Calculated properties

- rhombohedral Bi(0001) with a hexagonal VB₂(10-11) overlayer: r2SCAN+rVV10 work of separation 1.02 J/m², shortest distance across 2.81 Å, contact potential 0.725 eV
- Immm CsS(011) on F-43m GaAs(110): r2SCAN+rVV10 work of separation 0.377 J/m², shortest distance across 2.63 Å, interface dipole -2.04 eV
- P63/mmc Zr(0001) on F-43m CdS(111)A, fit 2: r2SCAN+rVV10 (remark: this method failed a lab check: work of separation) work of separation 2.63 J/m²
- hexagonal CrSb(0001) with a cubic Mo₃Ga(100) overlayer, lattice match 3: r2SCAN+rVV10 work of separation 3.31 J/m², shortest distance across 2.50 Å, contact potential 0.573 eV
- F-43m InSb(110) on Cmce BaB2Se6(001): r2SCAN+rVV10 work of separation 0.283 J/m², shortest distance across 2.73 Å, interface dipole -0.454 eV
- F-43m ZnSe(110) on I-42d AgGaS2(101): r2SCAN+rVV10 work of separation 0.398 J/m², shortest distance across 2.37 Å, interface dipole 0.180 eV
- orthorhombic MgGeN₂(100) with a t-ZrO₂(101) overlayer, lattice match 2: r2SCAN+rVV10 work of separation 1.81 J/m², shortest distance across 1.80 Å, interface dipole -0.0895 eV
- bilayer FeC₂N₂S₂: r2SCAN+rVV10 work of separation 0.220 J/m², shear stiffness 11.8 GPa/nm, gap between the layers' outermost nuclei 2.69 Å
- GaPO₄(01−12) with an Au(001) overlayer: r2SCAN+rVV10 (remark: this method failed a lab check: a work of adhesion's change between two substrates) work of separation 0.530 J/m², work of adhesion (at most twice the metal's surface energy) 0.534 J/m², contact angle 128 degrees
- rhombohedral KSmS₂(10-14) with a hexagonal Zn(0001) overlayer: r2SCAN+rVV10 (remark: this method failed a lab check: work of separation) work of separation 0.627 J/m²
- rhombohedral BiFeO₃(11-20) with a cubic Co₃O₄(110) overlayer: r2SCAN+rVV10 work of separation 2.90 J/m², shortest distance across 1.88 Å, interface dipole -0.0884 eV
- cubic AlAs(110) with a monoclinic HfTe₃(001) overlayer: r2SCAN+rVV10 (remark: this method failed a lab check: work of separation) work of separation 0.423 J/m²
- face-centered cubic Pt(111) with a cubic TiC(100) overlayer, lattice match 4: r2SCAN+rVV10 work of separation 3.49 J/m², shortest distance across 2.06 Å, contact potential -1.17 eV
- simple cubic Po(110) with a tetragonal Sn(100) overlayer, lattice match 3: r2SCAN+rVV10 work of separation 0.757 J/m², shortest distance across 3.10 Å, contact potential -0.505 eV
- orthorhombic SrZnO₂(101) with a face-centered cubic Au(100) overlayer, lattice match 2: r2SCAN+rVV10 (remark: this method failed a lab check: work of separation) work of separation 1.05 J/m²
- Fm-3m Pd(100) on I4/mmm Cs2HgO2(110), fit 2: r2SCAN+rVV10 (remark: this method failed a lab check: work of separation) work of separation 1.05 J/m²
- rhombohedral GeSb₂Te₄(0001) with a body-centered cubic Nb(110) overlayer: r2SCAN+rVV10 (remark: this method failed a lab check: work of separation) work of separation 2.39 J/m²
- Pa-3 CoS2(100) on Fm-3m YSe(100): r2SCAN+rVV10 work of separation 1.83 J/m², shortest distance across 2.59 Å, contact potential 2.35 eV
- polar orthorhombic hafnia-type ZrO₂(210) with an Au(111) overlayer: r2SCAN+rVV10 (remark: this method failed a lab check: a work of adhesion's change between two substrates) work of separation 0.900 J/m², work of adhesion (at most twice the metal's surface energy) 0.898 J/m², contact angle 105 degrees
- Pnnm FeP2(001) on R-3m Sr3V2O8(0001), fit 2: r2SCAN+rVV10 work of separation 1.03 J/m², shortest distance across 1.92 Å, interface dipole 2.75 eV
- hexagonal Ru(0001) with a cubic BaMoO₃(111) overlayer: r2SCAN+rVV10 work of separation 3.60 J/m², shortest distance across 2.28 Å, contact potential -1.06 eV
- Fm-3m Al(111) on P212121 BaSiO3(001), fit 2: r2SCAN+rVV10 (remark: this method failed a lab check: work of separation) work of separation 0.802 J/m²
- Ibam SiSe2(100) on Fd-3m MgAl2O4(111), fit 2: r2SCAN+rVV10 work of separation 0.486 J/m², shortest distance across 2.45 Å, interface dipole 0.237 eV
- m-LaVO₄(001) with a face-centered cubic Al(110) overlayer: r2SCAN+rVV10 (remark: this method failed a lab check: work of separation) work of separation 0.870 J/m²
- orthorhombic Ba₅Sb₄(001) with a cubic BaS(100) overlayer: r2SCAN+rVV10 work of separation 0.498 J/m², shortest distance across 3.11 Å, interface dipole 0.254 eV
- monoclinic CuNbO₃(110) with a matlockite-type BaHBr(001) overlayer: r2SCAN+rVV10 work of separation 0.683 J/m², shortest distance across 2.57 Å, interface dipole -0.469 eV
- cubic NdB₆(111) with a bct In(101) overlayer: r2SCAN+rVV10 work of separation 1.02 J/m², shortest distance across 2.59 Å, contact potential -0.196 eV
- cubic LiBr(100) with a trigonal Er₂O₂Se(01-11) overlayer: r2SCAN+rVV10 work of separation 0.840 J/m², shortest distance across 1.90 Å, interface dipole -0.359 eV
- monoclinic SrNb₂O₆(010) with a cubic SiGe(110) overlayer: r2SCAN+rVV10 work of separation 1.10 J/m², shortest distance across 1.71 Å, interface dipole 1.70 eV
- tetragonal CaMoO₄(001) with a tetragonal Ca₃BN₃(110) overlayer: r2SCAN+rVV10 work of separation 0.951 J/m², shortest distance across 1.92 Å, interface dipole -1.55 eV
- cubic Si(110) with a bixbyite Dy₂O₃(110) overlayer: r2SCAN+rVV10 work of separation 2.07 J/m², shortest distance across 1.71 Å, interface dipole -3.35 eV
- zinc-blende BN(100) with a kesterite-type Cu₂ZnGeTe₄(001) overlayer: r2SCAN+rVV10 work of separation 1.20 J/m², shortest distance across 1.92 Å, interface dipole 0.208 eV